Calculated properties

PET-OMat-S (machine-learned potential) run on Sn3Ge2Si (I-4m2) finished: G_VRH = 29.52 GPa, Young's modulus (Voigt–Reuss–Hill average) = 73.26 GPa, elastic constant C11 = 91.57 GPa, elastic constant C12 = 16.41 GPa, elastic constant C13 = 33.55 GPa, elastic constant C33 = 73.91 GPa
r2SCAN-L run on Ga3Al3As4Sb2 (Pmm2), neutral Al interstitial, 24-atom cell, from the pure elements finished: formation energy = 2.92 eV
PBEsol run on RbSbO2 (C2/c), neutral Sb vacancy, 32-atom cell finished: M_tot per cell = 1 Bohr magnetons, largest atomic spin magnetic moment = 0.190 Bohr magnetons
PBEsol run on ilmenite-type CuVO3 (R-3), Fe substituting for V, 1 in 8 (remark: doubtful) finished: computed largest spacing between adjacent energy levels near the Fermi level = 0.263 eV
BEEF-vdW run on MnBi2GeS6 (No. 146), antimony at the bismuth position (SbBi) (site 1 of 2), 1 in 6 (remark: not the ground state) finished: M_tot per cell = 15 Bohr magnetons, largest atomic spin magnetic moment = 4.220 Bohr magnetons
HISS run on GaS2 (No. 2), 2D sheet, 2 layers finished: electron affinity = 3.42 eV
HSE06 run on NbCr (Pm-3m), (110) surface, 4.3 Å film finished: net magnetic moment μ = 1.01 Bohr magnetons per atom
SG4 run on D019 WIr3, copper at the tungsten position (CuW), 1 in 6 finished: mean density of states in a window of roughly ±0.4 eV centred on E_F = 0.583 states/eV per atom
PBEsol run on YPd4Sb2 (No. 136), neutral antimony vacancy (VSb), 28-atom cell finished: mean density of states in a window of roughly ±0.4 eV centred on E_F = 0.511 states/eV per atom
MACE-MPA-0+D3(BJ) (machine-learned potential) run on YScN2 (No. 12), neutral yttrium self-interstitial (Y(i)), 32-atom cell, from the pure elements finished: formation energy = 6.65 eV
PBEsol run on Na3Sr2CaSb2Bi (No. 38), neutral sodium vacancy (VNa) (site 2 of 2), 36-atom cell, from the pure elements finished: formation energy = 1.36 eV
HSE12s run on Sc2Co3Al, (10-10) slab, about 9 Å thick (on the ordered crystal's own axes), with Ni for the outermost Co finished: mean density of states in a window of roughly ±0.2 eV centred on E_F = 0.431 states/eV per atom, spin polarization near E_F = 2.15 %, largest atomic spin magnetic moment = 2.007 Bohr magnetons